First-principles data

At the HSE level, Bi on Al's site in alpha-AlF3 (space group R-3c) (with the pure elements as reservoirs) (remark: not checked against measurements) shows a defect formation energy ΔHD,q (q = -2, EF = EV) of 25.91 eV. According to r2SCAN+rVV10 with HSE06 band edges, Mg-site Cd (CdMg) in ordered Mg0.5Zn0.5Se (space group P-4m2) (ordered alloy, under the most favorable growth conditions for the defect, Δμ_Cd = 0 eV and Δμ_Mg = -1.49 eV relative to the elemental phases) (remark: the defect may not keep this charge in a larger cell; not checked against measurements) has a defect formation energy ΔHD,q (q = +1, EF = EV) of 0.26 eV. According to r2SCAN+rVV10 with HSE06 band edges, Se-site Si (SiSe) in rocksalt lead monoselenide (space group Fm-3m) (at the chemical-potential limit giving the lowest formation energy, Δμ(Si) = 0 eV, Δμ(Se) = -1.33 eV (elemental references)) (remark: not checked against measurements) has a defect formation energy ΔHD,q (q = -1, EF = EV) of 2.54 eV, a defect formation energy ΔHD,q (q = -2, EF = EV) of 2.56 eV and a formation energy ΔEf with the Fermi level at the center of the bandgap of 1.84 eV. According to HSE, O-site C (CO) in Aurivillius-phase strontium bismuth tantalum oxide (space group Cmc21) (Wyckoff 8b, 1 × Ta at ⟨d⟩ = 1.89 Å, all Δμ = 0 relative to the elements) (remark: a lower state may be missing; not checked against measurements) has a defect formation energy ΔHD,q (q = -2, EF = EV) of 12.60 eV. At the r2SCAN with HSE06 band edges level, Al-site Mn (MnAl) in luzonite Ga0.75Al0.25As (space group P-43m) (ordered alloy, under the most favorable growth conditions for the defect, Δμ_Mn = -1.03 eV and Δμ_Al = -1.25 eV relative to the elemental phases) (remark: not converged with the cell's size; not checked against measurements) shows a defect formation energy ΔHD,q (q = 0, EF = EV) of 1.19 eV. According to r2SCAN with HSE06 band edges, Zn-site Gd (GdZn) in ordered Mg0.25Zn0.75Se (space group P-43m) (ordered alloy, Δμ_Gd = 0 eV and Δμ_Zn = 0 eV relative to the elemental phases) (remark: the guest's 4f shell is frozen; not checked against measurements) has a defect formation energy ΔHD,q (q = +1, EF = EV) of -3.33 eV, a defect formation energy ΔHD,q (q = -1, EF = EV) of 2.43 eV and a formation energy ΔEf with the Fermi level at the center of the bandgap of -2.01 eV. According to r2SCAN with HSE06 band edges, Zr-site Cr (CrZr) in ordered Hf0.5Zr0.5O2 (space group Cmmm) (at the chemical-potential limit giving the lowest formation energy, Δμ(Cr) = -4.49 eV, Δμ(Zr) = -9.04 eV (elemental references)) (remark: the host itself is unstable; the chemical potentials are unsure; not checked against measurements) has a defect formation energy ΔHD,q (q = +2, EF = EV) of -0.85 eV, a defect formation energy ΔHD,q (q = +1, EF = EV) of -0.03 eV, a defect formation energy ΔHD,q (q = 0, EF = EV) of 1.09 eV, a defect formation energy ΔHD,q (q = -1, EF = EV) of 2.75 eV, a defect formation energy ΔHD,q (q = -2, EF = EV) of 7.44 eV and a formation energy ΔEf with the Fermi level at the center of the bandgap of 0.10 eV. According to r2SCAN with HSE06 band edges, interstitial Co (Co_i) in cubic zinc monosulfide (under the most favourable growth conditions for the dopant, Δμ_Co = 0 eV relative to the elemental phase) (remark: a lower state may be missing; the defect may not keep this charge in a larger cell; not checked against measurements) has a defect formation energy ΔHD,q (q = -2, EF = EV) of 10.61 eV. At the r2SCAN+rVV10 with HSE06 band edges level, Pb-site Sr (SrPb) in rocksalt lead monosulfide (at the chemical-potential limit giving the lowest formation energy, Δμ(Sr) = -3.68 eV, Δμ(Pb) = 0 eV (elemental references)) (remark: not checked against measurements) shows a defect formation energy ΔHD,q (q = 0, EF = EV) of 0.11 eV and a formation energy ΔEf with the Fermi level at the center of the bandgap of 0.11 eV. At the r2SCAN+rVV10 with HSE06 band edges + a hydrogenic model with r2SCAN's band mass level, interstitial Li (Li_i) in ordered Ga0.5Al0.5Sb (space group P-4m2) (ordered alloy, at the chemical-potential limit that minimizes the defect formation energy, μ_Li = -0.88 eV referenced to the element) (remark: a lower state may be missing; not checked against measurements) shows a defect formation energy ΔHD,q (q = 0, EF = EV) of 0.94 eV. According to r2SCAN with HSE06 band edges, Ce-site La (LaCe) in cubic ceric oxide (at the chemical-potential limit giving the lowest formation energy, Δμ(La) = -7.53 eV, Δμ(Ce) = -8.97 eV (elemental references)) (remark: not checked against measurements) has a defect formation energy ΔHD,q (q = +1, EF = EV) of 0.49 eV. At the r2SCAN+rVV10 with HSE06 band edges level, Cd-site P (PCd) in ordered Mg0.75Cd0.25Te (space group P-43m) (ordered alloy, under the most favorable growth conditions for the defect, Δμ_P = -0.01 eV and Δμ_Cd = -0.94 eV relative to the elemental phases) (remark: not checked against measurements) shows a defect formation energy ΔHD,q (q = +2, EF = EV) of 0.62 eV, a defect formation energy ΔHD,q (q = +1, EF = EV) of 0.81 eV, a defect formation energy ΔHD,q (q = 0, EF = EV) of 2.33 eV, a defect formation energy ΔHD,q (q = -1, EF = EV) of 3.89 eV, a defect formation energy ΔHD,q (q = -2, EF = EV) of 6.01 eV and a defect formation energy ΔHD,q (q = -3, EF = EV) of 8.63 eV. At the r2SCAN with HSE06 band edges + a hydrogenic model with r2SCAN's band mass level, Pb on In's site in wurtzite InN (space group P63mc) (with chemical potentials relative to the elements of 0 eV for Pb and 0 eV for In) (remark: an unsure finite-size correction; not checked against measurements) shows a defect formation energy ΔHD,q (q = 0, EF = EV) of 1.03 eV. At the r2SCAN with HSE06 band edges level, Al-site Mn (MnAl) in CuAu-I Ga0.5Al0.5As (ordered alloy, under the most favorable growth conditions for the defect, Δμ_Mn = -0.51 eV and Δμ_Al = -0.73 eV relative to the elemental phases) (remark: the defect may not keep this charge in a larger cell; not checked against measurements) shows a defect formation energy ΔHD,q (q = -2, EF = EV) of 4.30 eV. According to r2SCAN+rVV10 with HSE06 band edges, Se-site I (ISe) in rhombohedral dibismuth triselenide (Wyckoff 6c, CN = 3 (Bi), d_avg = 2.85 Å, growth conditions minimizing the formation energy, with μ_I − μ_I(element) = -1.06 eV and μ_Se − μ_Se(element) = -0.73 eV) (remark: not checked against measurements) has a defect formation energy ΔHD,q (q = +1, EF = EV) of -0.11 eV and a formation energy ΔEf with the Fermi level at the center of the bandgap of 0.29 eV. According to r2SCAN with HSE06 band edges, Al-site Gd (GdAl) in Al7BN8 (space group Cm) (ordered alloy, 4-fold N-coordinated 4b site, mean host bond length 1.90 Å, optimal growth conditions for incorporation on this site, μ(Gd) = -1.4 eV and μ(Al) = -0.98 eV with respect to the elements) (remark: the host itself is unstable; the chemical potentials are unsure; not converged with the cell's size; the guest's 4f shell is frozen; not checked against measurements) has a defect formation energy ΔHD,q (q = +2, EF = EV) of 0.78 eV, a defect formation energy ΔHD,q (q = 0, EF = EV) of 2.31 eV, a defect formation energy ΔHD,q (q = -1, EF = EV) of 6.67 eV, a defect formation energy ΔHD,q (q = -2, EF = EV) of 11.53 eV, a defect formation energy ΔHD,q (q = -3, EF = EV) of 17.27 eV and a formation energy ΔEf with the Fermi level at the center of the bandgap of 2.31 eV. According to r2SCAN+rVV10 with HSE06 band edges, Sb-site Ta (TaSb) in BiSbTe3 (space group P2/m) (ordered alloy, under the most favorable growth conditions for the defect, Δμ_Ta = -0.84 eV and Δμ_Sb = 0 eV relative to the elemental phases) (remark: an unsure finite-size correction; not checked against measurements) has a defect formation energy ΔHD,q (q = +2, EF = EV) of 0.42 eV, a defect formation energy ΔHD,q (q = +1, EF = EV) of 0.85 eV, a defect formation energy ΔHD,q (q = 0, EF = EV) of 1.40 eV and a formation energy ΔEf with the Fermi level at the center of the bandgap of 1.03 eV. At the r2SCAN with HSE06 band edges level, Ca on B's site in cubic BAs (space group F-43m) (in the growth that favours it most, with chemical potentials relative to the elements of -2.67 eV for Ca and -0.24 eV for B) (remark: not converged with the cell's size; not checked against measurements) shows a defect formation energy ΔHD,q (q = +1, EF = EV) of 6.67 eV, a defect formation energy ΔHD,q (q = 0, EF = EV) of 7.05 eV, a defect formation energy ΔHD,q (q = -1, EF = EV) of 7.87 eV and a formation energy ΔEf with the Fermi level at the center of the bandgap of 6.95 eV. At the r2SCAN+rVV10 with HSE06 band edges level, interstitial C in stibnite Sb2S3 (space group Pnma) (in the growth that favours it most, with chemical potentials relative to the elements of 0 eV for C) (remark: a lower state may be missing; not checked against measurements) shows a defect formation energy ΔHD,q (q = +4, EF = EV) of -0.14 eV, a defect formation energy ΔHD,q (q = +3, EF = EV) of 0.81 eV, a defect formation energy ΔHD,q (q = +2, EF = EV) of 1.12 eV, a defect formation energy ΔHD,q (q = +1, EF = EV) of 2.08 eV, a defect formation energy ΔHD,q (q = 0, EF = EV) of 3.25 eV and a defect formation energy ΔHD,q (q = -1, EF = EV) of 4.04 eV. According to r2SCAN with HSE06 band edges, interstitial Ru in InAl3P4 (space group P-43m) (an ordered alloy, in the growth that favours it most, with chemical potentials relative to the elements of -0.72 eV for Ru) (remark: a lower state may be missing; not checked against measurements) has a defect formation energy ΔHD,q (q = +2, EF = EV) of 1.14 eV, a defect formation energy ΔHD,q (q = +1, EF = EV) of 1.96 eV, a defect formation energy ΔHD,q (q = 0, EF = EV) of 3.24 eV, a defect formation energy ΔHD,q (q = -1, EF = EV) of 5.27 eV, a defect formation energy ΔHD,q (q = -2, EF = EV) of 7.32 eV and a formation energy ΔEf with the Fermi level at the center of the bandgap of 3.16 eV. According to r2SCAN with HSE06 band edges, Ge-site Ni (NiGe) in α-quartz germanium(IV) oxide (space group P3121) (at the chemical-potential limit giving the lowest formation energy, Δμ(Ni) = -1.58 eV, Δμ(Ge) = -3.08 eV (elemental references)) (remark: not checked against measurements) has a defect formation energy ΔHD,q (q = +3, EF = EV) of -0.73 eV, a defect formation energy ΔHD,q (q = +1, EF = EV) of 2.09 eV, a defect formation energy ΔHD,q (q = 0, EF = EV) of 3.33 eV, a defect formation energy ΔHD,q (q = -1, EF = EV) of 5.96 eV, a defect formation energy ΔHD,q (q = -2, EF = EV) of 10.99 eV and a formation energy ΔEf with the Fermi level at the center of the bandgap of 3.21 eV. At the r2SCAN with HSE06 band edges level, Mg-site Cr (CrMg) in ordered Mg0.5Zn0.5O (space group Pmc21) (ordered alloy, under the most favorable growth conditions for the defect, Δμ_Cr = -1.46 eV and Δμ_Mg = -2.66 eV relative to the elemental phases) (remark: the host itself is unstable; the chemical potentials are unsure; not checked against measurements) shows a defect formation energy ΔHD,q (q = +2, EF = EV) of -3.68 eV, a defect formation energy ΔHD,q (q = +1, EF = EV) of -1.51 eV, a defect formation energy ΔHD,q (q = 0, EF = EV) of 1.99 eV and a formation energy ΔEf with the Fermi level at the center of the bandgap of 0.19 eV. According to r2SCAN with HSE06 band edges, interstitial P (P_i) in orthorhombic yttrium(III) fluoride (under the most favourable growth conditions for the dopant, Δμ_P = 0 eV relative to the elemental phase) (remark: a lower state may be missing; an unsure finite-size correction; not checked against measurements) has a defect formation energy ΔHD,q (q = +5, EF = EV) of -15.43 eV, a defect formation energy ΔHD,q (q = +4, EF = EV) of -10.99 eV, a defect formation energy ΔHD,q (q = +3, EF = EV) of -8.41 eV and a defect formation energy ΔHD,q (q = -5, EF = EV) of 47.31 eV. According to r2SCAN with HSE06 band edges, Sc on B's site in BN (space group F-43m) (in the growth that favours it most, with chemical potentials relative to the elements of -2.06 eV for Sc and -0.33 eV for B) (remark: not converged with the cell's size; the defect may not keep this charge in a larger cell; not checked against measurements) has a defect formation energy ΔHD,q (q = -1, EF = EV) of 14.11 eV.